{"formula": "nitrogen vacancy (V_N) in the vicinity of the Al₂O₃/GaN(0001) interface", "case": "6.1 Å into the GaN from interface 2, the N face, (000-1), of GaN against Al2O3, at a site bonded to 4 Ga", "xc": "HSE06", "remark": "one site in one model", "net spin magnetic moment in charge state 0 [μ_B]": 1, "d(Ga–Ga), shortest across the vacancy in the 0 charge state [Å]": 2.90, "largest local magnetic moment by Hirshfeld analysis, on Ga, charge state 0 [μ_B]": 0.15}